Calculated properties

formula & symmetry & functional & electronic DOS in a window of about ±0.2 eV centered on the Fermi energy [states/eV per atom] \\
\hline
TiPtCu4 & F-43m & r²SCAN-L & 0.420 \\